DFT results

Q: What does GGA-PBEsol give for thallium replacing tin (Tl_Sn) (site 1 of 5) in Ge₂Si₅Sn₅ (P1) (1 in 10)?
A: The substitution energy is 0.82 eV.

Q: What does PET-MAD-S 1.6 (machine-learned potential) give for Ti2PSe2 (R-3m) (remark: doubtful: it includes the strain energy of another functional's geometry)?
A: The ΔEf is -1.31 eV per atom.

Q: What does WC give for a neutral interstitial carbon atom (Cᵢ) in AgBa₂Cu (P1̄) (32-atom cell, from the pure elements) (remark: doubtful: it includes the strain energy of another functional's geometry)?
A: The E_f is 1.55 eV.

Task: estimate the r2SCAN+rVV10 result for oxygen replacing nitrogen (O_N) (next to 6 Mo) in CrMo₂N₄Nb (P3m1) (1 in 16).
Answer: substitution energy -0.59 eV

Q: What does GGA-PBEsol give for a neutral bromine-site vacancy (V_Br) (site 2 of 2) in Br₃Cu₂HgI (Cm) (35-atom cell) (remark: doubtful: the moment doesn't fit the electron count, so bands are partly filled on this k-mesh)?
A: The net magnetic moment of the simulation cell (spin only) is 0.513 μB and the maximum local spin moment is 0.058 μB.

Task: estimate the PBEsol+D3(BJ) result for AlGaSSe₂ (Cc) (remark: doubtful: it includes the strain energy of another functional's geometry).
Answer: ΔEf -0.75 eV per atom

Task: estimate the PET-OMat-S (machine-learned potential) result for CaCoO₅Te (C2/c).
Answer: lowest Γ-point phonon frequency excluding acoustic modes (imaginary reported as negative) 47.67 cm^-1

Q: What does r2SCAN+SOC give for selenium replacing nitrogen (Se_N) (site 6 of 6) in HfN₆NbZr₄ (P3m1) (1 in 18)?
A: The average DOS within approximately ±0.4 eV of the Fermi level is 0.327 states/eV per atom.

Q: What does r2SCAN+rVV10 give for a neutral germanium-site vacancy (V_Ge) in AlCo₂Ge (P4/mmm) (32-atom cell, from the pure elements)?
A: The E_f is 1.49 eV.

Task: estimate the r²SCAN result for the HfTa₅W₆(001) surface (Immm) (6.8 Å film).
Answer: average DOS within approximately ±0.2 eV of the Fermi level 0.980 states/eV per atom

Q: What does HSE give for lithium replacing mercury (Li_Hg) (site 3 of 4) in Hg₄Se₂Te₅Zn₃ (Cm) (1 in 12)?
A: The theoretical widest band gap in the vicinity of the Fermi level is 0.339 eV and the theoretical electronic gap between occupied and empty levels is 0.000 eV.

Q: What does GGA-PBEsol give for tin replacing tungsten (Sn_W) in MoPt2-type Pt₂W (1 in 9)?
A: The average DOS within approximately ±0.4 eV of the Fermi level is 0.502 states/eV per atom.

Q: What does r²SCAN give for iodine replacing sulfur (I_S) in Cu₂S₂Se₂SiZn (C2) (1 in 8)?
A: The lattice constant a is 12.35 Å, the lattice constant b is 5.388 Å, the unit-cell parameter c is 5.419 Å, the mean distance between the dopant and its 4 nearest neighbours is 2.709 Å and the change in average atomic volume is 3.588 %.

Task: estimate the r²SCAN result for Sb substituting for S (site 3 of 3) in CsAgTeS3 (P21/c) (1 in 12).
Answer: lattice constant a 8.094 Å, lattice constant b 11.06 Å, unit-cell parameter c 8.722 Å, mean distance between the dopant and its 3 nearest neighbours 2.769 Å and change in average atomic volume 3.003 %

Task: estimate the r²SCAN result for IrPd₃Pt₄ (I4/mmm).
Answer: average DOS within approximately ±0.2 eV of the Fermi level 1.458 states/eV per atom

Task: estimate the HSE result for the Al₂Si₂Sr₃(010) surface (Immm) (4.8 Å film).
Answer: work function 2.41 eV

Task: estimate the SevenNet-0+D3(BJ) (machine-learned potential) result for the Br₂Cl₄Rb₂Ti(101) surface (I4/mmm) (11.7 Å film).
Answer: specific surface energy 0.15 J m-2

Task: estimate the r²SCAN result for silicon replacing arsenic (Si_As) in AsCa₄ClS₂ (I4/mmm) (1 in 4) (remark: doubtful).
Answer: maximum local spin moment 0.443 μB

Q: What does GGA-PBEsol give for AgBC4P3N (R3m)?
A: The ΔEf is 0.88 eV per atom.

Q: What does GGA-PBEsol give for Cd₂HgSe₂Te (Cm)?
A: The polycrystalline shear modulus in the Voigt-Reuss-Hill approximation is 14.44 GPa, the modulus of elasticity (Hill average) is 39.35 GPa, the Hill-averaged Poisson ratio is 0.363, the aggregate compressional wave velocity VP is 3.210 km s⁻¹, the S-wave velocity of the polycrystalline material is 1.490 km s⁻¹ and the θD from elastic constants is 160.3 K.

Q: What does WC give for the AgInSeTe(010) surface (Cc) (13.3 Å film)?
A: The ionization potential (IP) is 5.18 eV.

Q: What does GGA-PBEsol give for Ir₅Ta (Cmmm)?
A: The average DOS within approximately ±0.2 eV of the Fermi level is 0.596 states/eV per atom.

Task: estimate the PET-OMat-S (machine-learned potential) result for the nickel disulfide(100) surface (Pnnm) (9.0 Å film).
Answer: specific surface energy 0.53 J m-2

Task: estimate the HSE result for the GaNiZr₄(100) surface (I422) (10.0 Å film).
Answer: theoretical band gap Eg 0.00 eV

Q: What does DFT-LDA give for bismuth replacing germanium (Bi_Ge) (5-fold site) in Ge₃Ni₂Zr (I4/mmm) (1 in 12)?
A: The average DOS within approximately ±0.4 eV of the Fermi level is 0.442 states/eV per atom.

Task: estimate the GGA-PBEsol result for Pt₅Sn (Cmmm).
Answer: cell volume per atom 15.7 Å3/atom

Task: estimate the HSE result for the BeI₃Rb(001) surface (C2/m) (6.0 Å film).
Answer: ionization potential (IP) 6.48 eV

Q: What does r²SCAN give for AuCo₇Fe₂Ti₂ (P1) (middle pair) (remark: doubtful)?
A: The d_min(Au–Au) is 3.817 Å.

Q: What does HSEsol give for B2 RuV?
A: The average DOS within approximately ±0.4 eV of the Fermi level is 1.121 states/eV per atom.

Q: What does r²SCAN give for Co₄Ni₃Pt (Pmm2)?
A: The average DOS within approximately ±0.4 eV of the Fermi level is 0.938 states/eV per atom, the spin polarisation in the vicinity of the Fermi level is -70.77 % and the maximum local spin moment is 2.035 μB.

Q: What does GGA-PBEsol give for CrMnO₆Ti (P312) (remark: not the ground state)?
A: The theoretical band gap Eg is 0.00 eV.

Q: What does HSE give for BiCuSr (R3m)?
A: The theoretical band gap Eg is 0.00 eV.